{"compound": "cubic CaSn₃Se₄", "space_group": "Pm-3m, no. 221", "method": "optB88-vdW", "remark": "doubtful", "energy of mixing from SnSe and CaSe in the Fm-3m structure [meV/atom]": 2.610}
{"compound": "CaSnSe2", "space_group": "P4/mmm", "method": "GGA-PBEsol", "remark": "doubtful: the cell and its end members may not have kept one structure", "energy of mixing from SnSe and CaSe in the Fm-3m structure [meV/atom]": 17.91}